DFT results

Crystal	Symmetry	Functional	Bulk modulus [GPa]
Ni9In7Ga2	P-62m	DFT-r2SCAN	123